DFT results

With DFT-r2SCAN, we obtain for Cu₂ZnSnSe₂Te₂ (C2) ([001] axis strained uniaxially by +1.5%) a unit-cell edge length a of 13.18 Å, a b lattice parameter of 5.880 Å, a unit-cell parameter c of 5.990 Å, a crystallographic density Dx of 5.807 g/cm³, an average nearest-neighbor distance ⟨dNN⟩ of 2.492 Å and a minimum first-shell distance around Se of 2.421 Å.
Calculations on Nb₂AlGa (P2/c) with DFT (LDA) yield a N(E) within ~0.4 eV of EF of 0.370 states/eV per atom.
Calculations on Fe₂AlSe₂ (I4/mmm) with DFT-PBEsol yield a volume per atom of 17 Å³ per atom.
With DFT-HSE06, we obtain for SrMgZnF₆ (P312) ((0001) in-plane biaxial strain of -0.5%) a calculated energy gap of 7.8 eV.
With PET-MAD-S 1.6 (machine-learned potential), we obtain for CoZn6Pd (P4/mmm) (at 20 GPa) a volume per atom of 12 Å³ per atom.
With DD-r2SCANH, we obtain for BaP2O4H4 (Ccce) (-0.5% uniaxial strain along [001]) a calculated energy gap of 8.4 eV.
Calculations on Pd₅AuAgIn₅ (Cm) ((100) in-plane biaxial strain of -1%) with PET-OMAD-S (machine-learned potential) yield a volume per atom of 20 Å³ per atom.
With DFT-r2SCAN, we obtain for Nb₃WMo₄ (P4/mmm) a N(E) within ~0.2 eV of EF of 0.504 states/eV per atom, a G_VRH of 93.54 GPa, a Young's modulus (Voigt–Reuss–Hill average) of 248.5 GPa, a second-order elastic constant C11 of 426.8 GPa, a second-order elastic constant C12 of 148.4 GPa and a second-order elastic constant C13 of 148.6 GPa.
Calculations on MgCd2ZnS4 (P-42m) with DFT-HSE06 yield a calculated energy gap of 2.8 eV.
With rMS-RPBEl, we obtain for BaSb3 (P21/c) an absorption edge at α = 10 μm⁻¹ of 1.015 eV, an optical reflectance for 589 nm light of 46.98 %, an optical constant n at 589 nm of 3.593, an imaginary part of the refractive index at 589 nm of 2.452, an optical constant n at 193 nm of 0.855 and an imaginary part of the refractive index at 193 nm of 1.904.
With GFN1-xTB (tight binding), we obtain for HfSi₅N₈ (I-4) ((001) in-plane biaxial strain of +3%) a calculated smallest valence-to-conduction band gap at the same k-point of 2.100 eV.
Calculations on BaSc2HfO6 (P4/mmm) with r2SCAN0 yield a calculated smallest valence-to-conduction band gap at the same k-point of 3.898 eV.